Calculations on the (110) surface of Cu8Si (I4/mmm) with r2SCAN yield a surface energy per unit area of 1.66 J m-2.